Within r2SCAN, tetragonal ScTi₄Fe₅ (P4/mmm) is found to have a colour CIELAB (L*) of 81, a colour CIELAB (a*) of 2, a colour CIELAB (b*) of -1 and a colour CIELAB (C*) of 2. As measured, Al2(SeO4)3 (phase not stated) has a formation enthalpy of -2561.7 kJ/mol, or -1.5618 eV/atom (single crystal, 298.15 K, solution calorimetry). Within r2SCAN, rhombohedral aluminium selenate (R3̄) is found to have a formation energy of -1.4 eV per atom.